Calculated properties

Ni_Sn in rutile stannic oxide [#136] (charge +1, spin 1/2, about C2v symmetry, nucleus: Sn with 6 O at 2.02 to 2.30 Å, 2.3 Å from the atom with the most spin, mean of 2 alike) was studied in DD-PBE0 on HSE06 geometries, where its net spin on the atom (in its Voronoi cell) equals -0.005 electrons.